Calculated properties

monoclinic Dy2O3 (C2/m) | r2SCAN meta-GGA | specific heat capacity at 300 K 0.277 J/(g K)
ordered Mg₀.₂₅Zn₀.₇₅Se (I-42m) | r2SCAN meta-GGA | specific heat capacity at 300 K 0.352 J/(g K)
Ni2SiO4 (Fd-3m) | r2SCAN+U | specific heat capacity at 300 K 0.584 J/(g K)
polar orthorhombic zirconia | r2SCAN meta-GGA | specific heat capacity at 300 K 0.466 J/(g K)